Simulation summary

- tetragonal VPd (P4/nmm): DFT-HSE06 computed bandgap 0.00 eV
- Sc2RhPd (P4/mmm), (110) surface, 6.8 Å film: r2SCAN+SOC computed bandgap 0.00 eV